Calculations on RuO4 adsorbed on a full inhibitor layer of butylphosphonic acid (bound by BuPO3H2 + OH* → PC4H10O3* + H2O; 0.7 per nm²) on methylated amorphous SiO2 with 2.8 Si-CH3/nm² and 1.4 OH/nm² (model of SiOCH) (supercell area of 1.45 nm²) with transition-state theory on r²SCAN+rVV10 (remark: not checked against measurements; one patch of a glass that a learned potential made; the slab may have a lower form; with estimated vibrations) yield a k_B T² d ln k_des/dT for molecular desorption at 250 °C of 0.31 eV, a log10 of the prefactor of molecular desorption in s⁻¹ at 250 °C of 15.4, a log10 of the rate coefficient for molecular desorption in s⁻¹ at 150 °C of 11.6, a log10 of the rate coefficient for molecular desorption in s⁻¹ at 250 °C of 12.4 and a log10 of the rate coefficient for molecular desorption in s⁻¹ at 350 °C of 12.8.